DFT (r2SCAN) gives Ca2CoGe2 (C2/m) an electric field gradient (EFG) Vzz at cobalt nuclei of -5.21 ×10²¹ V/m², an asymmetry parameter of the electric field gradient at Co of 0.49, a Co NQCC (absolute value) of 52.9 MHz and a highest Co NQR frequency of 11.1 MHz.

DFT (r2SCAN) predicts that NaTlCaF6 (P42nm) has an electric field gradient (EFG) Vzz at sodium nuclei of 0.63 ×10²¹ V/m², an asymmetry parameter of the electric field gradient at Na of 0.42, a Na NQCC (absolute value) of 1.59 MHz, a highest Na NQR frequency of 0.820 MHz, an electric field gradient (EFG) Vzz at thallium nuclei of 11.1 ×10²¹ V/m² and an asymmetry parameter of the electric field gradient at Tl of 0.66.